DFT results

Task: estimate the HISS result for extra O atom at an interstitial site near the amorphous HfO₂/amorphous InGa₃Zn₂O₈ interface (5.9 Å into the amorphous InGa3Zn2O8 from interface 1, bonded to 1 Ga + 1 O + 1 Zn at charge 0, bonded to 3 Ga at charge -2) (remark: one site in one model; a metastable level in HSE06; the glass itself may hold the carrier; the defect moves or rebonds away from this site; its depth differs with its charge; the same calculation in HSE06 missed its lab check).
Answer: transition level above valence band of amorphous InGa3Zn2O8 (0/-1) 3.01 eV